Computed values

Compound & Space group & System & Functional & Remark & Result \\
\hline
W$_{2}$Mo$_{2}$SSe$_{7}$ & Pm, monoclinic & +4.5% (001) biaxial strain & r2SCAN+rVV10 & - & hole effective mass (harmonic mean over directions) 0.680 mₑ \\
SnSi$_{4}$C$_{5}$ & Imm2, orthorhombic & - & PBEsol & - & hole effective mass (harmonic mean over directions) 0.586 mₑ; G$_{H}$ 158.4 GPa; polycrystalline Young's modulus (Hill) 376.3 GPa; polycrystalline Poisson's ratio ν (Hill average) 0.188; empirically estimated Vickers hardness 23.93 GPa \\
ScGaAs$_{2}$O$_{8}$ & P$\bar{4}$, tetragonal & - & PBEsol & doubtful & hole effective mass (harmonic mean over directions) 6.282 mₑ \\
InAlO$_{3}$ & R3, rhombohedral & - & PBE & doubtful & hole effective mass (harmonic mean over directions) 2.718 mₑ \\